Simulation summary

| formula | case | method | remark | log10 of the reactive sticking coefficient at 300 °C, neglecting site blocking by the layer |
|---|---|---|---|---|
| the reaction Ni(tmeda)Cl2* → Ni(CH3N(CH2)CH2CH2N(CH3)CH3)Cl2* + H* on Ni/Si-terminated NiSi(111) precovered with 2.6 N(CH3)2 per nm² | 1.54 nm² cell, tmeda: tetramethylethylenediamine | harmonic transition-state theory on RPBE//rev-vdW-DF2 | the barrier may be too low, as DFT didn't follow the whole path; may be too fast, as any rise to the separated fragments isn't counted; may be bound too weakly, as this method favours another spin | -29.0 |
| reaction ScCp2Cl* → ScCp2* + Cl* on Al/Sc-terminated Al3Sc(111) precovered with 2.5 (Cp) per nm² | slab cell with a surface area of 2.03 nm² | harmonic transition-state theory on rev-vdW-DF2 | this method missed its lab check on clean surfaces' barriers; the surface itself rearranges; any barrier to entering the layer is left out; may be too fast, as any rise to the separated fragments isn't counted | -4.3 |
| reaction HF* → F* + H* on Si-terminated MnP-type RhSi(011) (axes b < a < c) precovered with 10.1 F per nm² | slab cell with a surface area of 1.58 nm² | harmonic transition-state theory on r2SCAN+rVV10//rev-vdW-DF2 | the same calculation in rev-vdW-DF2 missed its lab check on clean surfaces' barriers; the layer has a lower arrangement that the search missed; the surface itself rearranges; counts from the reactant's rearranged layer; the top may be too high, as its layer is in a higher form than the reactant's; may include a further rebuilding of the surface; any barrier to entering the layer is left out | -1.8 |
| Ir(CH$_2$CHCH$_2$)$_3$* → Ir(CH$_2$CHCH$_2$)$_2$* + CH$_2$CHCH$_2$* on Ir(211) precovered with 5.5 H atoms/nm² | slab cell with a surface area of 1.82 nm² | harmonic transition-state theory on r2SCAN+rVV10//rev-vdW-DF2 | the same calculation in rev-vdW-DF2 missed its lab check on clean surfaces' barriers; any barrier to entering the layer is left out; may be too fast, as any rise to the separated fragments isn't counted | 0.0 |